Simulation summary

formula & system & functional & remark & result \\
\hline
amorphous HfO2 with 6.7 OH per nm² & reaction O-H* + HfCp(NMe2)3 → O-Hf(C5H5)(NMe2)2* + HNMe2 (HfCp(NMe2)3 = (cyclopentadienyl)tris(dimethylamido)hafnium) at a full inhibitor layer of aniline (bound by aniline + OH* → C6H6N* + H2O; 4.2 per nm²), 1.19 nm² cell, gas at 10 Pa & transition-state theory on optB88-vdW//r²SCAN+rVV10 & not checked against measurements; a spectator ligand has slipped on or left its metal; a surface atom is drawn up, over an unknown barrier; an unconfirmed saddle; one patch of a glass that a learned potential made; with estimated vibrations & log10(r_net / s⁻¹) per site at 150 °C, competing reactions neglected -21.7; log10(r_net / s⁻¹) per site at 250 °C, competing reactions neglected -18.9; log10(r_net / s⁻¹) per site at 350 °C, competing reactions neglected -17.0 \\
amorphous Si3N4 with 4.3 NH2 and 4.3 NH per 100 Å² of surface & reaction Mo(CO)6 → Mo(CO)5* + CO at a full inhibitor layer of hexafluoroacetylacetone (enol) (bound by Hhfac + NH2* → C5HO2F6* + NH3; 1.7 per nm²), less one molecule per cell,, surface cell area 1.16 nm², p = 10 Pa & transition-state theory on r²SCAN+rVV10 & not checked against measurements; its edge-sharing tetrahedra may be unusually reactive; one patch of a glass that a learned potential made; the slab has a lower form; with estimated vibrations & lg(A/s⁻¹) for the forward reaction of the adsorbed reactant, T = 250 °C 12.2; log10[k(250 °C)/s⁻¹] for the adsorbed precursor state reacting -3.0 \\